1. Au2 Cr1 Nb2 in I4/mmm: r2SCAN bulk elastic modulus 199 GPa
2. Ge1 Ni1 Sc1 in Pnma: r2SCAN bulk elastic modulus 133 GPa
3. trivanadium tetrasulfide (V$_{3}$S$_{4}$) in C2/m: PBE bulk elastic modulus 98 GPa
4. BaIr2Se4 in P21/m: r2SCAN bulk elastic modulus 64 GPa
5. Bi1 Br4 O4 Y3 in P4mm: r2SCAN+rVV10 bulk elastic modulus 41 GPa
6. CaTb2Mg2 in I4/mmm: PBE bulk elastic modulus 33 GPa
7. trisodium bismuthide (Na$_{3}$Bi) in Fm-3m: r2SCAN+rVV10 bulk elastic modulus 22 GPa
8. Co1 O6 Pa2 in Pbcn: r2SCAN+U bulk elastic modulus 199 GPa
9. LiIn in Fd-3m: r2SCAN bulk elastic modulus 40 GPa; vs expt.: bulk modulus = 39 GPa (NaTl type)
10. ScMgB in P-3m1: r2SCAN bulk elastic modulus 78 GPa
11. Al3 Mn2 Si1 in C2: PBE bulk elastic modulus 150 GPa
12. Al2 B2 Ba1 O7 in C2: r2SCAN bulk elastic modulus 42 GPa
13. B2 Ir1 Os1 Y1 in C2/c: r2SCAN bulk elastic modulus 209 GPa
14. Ca1 O6 Si2 Sr1 in Fm-3m, non-spin-polarized: r2SCAN bulk elastic modulus 236 GPa
15. Pd1 Sb1 Zr1 in Pnma: r2SCAN bulk elastic modulus 139 GPa
16. CsCl-type LaCd: r2SCAN bulk elastic modulus 47 GPa
17. Os1 Sb1 Se1 in P2$_{1}$/c: r2SCAN bulk elastic modulus 146 GPa
18. double perovskite LiLa$_{2}$SbO$_{6}$: r2SCAN bulk elastic modulus 98 GPa
19. Al1 Au2 Ca1 Ga1 in P4/nmm: r2SCAN bulk elastic modulus 89 GPa
20. V2Mo3Zn8Al7 in I4/mmm: r2SCAN bulk elastic modulus 141 GPa
21. LaCu2Ga in Pmma, no spin: r2SCAN+rVV10 bulk elastic modulus 78 GPa
22. Ge1 Os1 Ta1 in F-43m: r2SCAN bulk elastic modulus 208 GPa
23. Be1 Fe2 Si1 in P4/nmm: r2SCAN bulk elastic modulus 183 GPa
24. Al4 C5 Zr2 in R-3m: r2SCAN bulk elastic modulus 193 GPa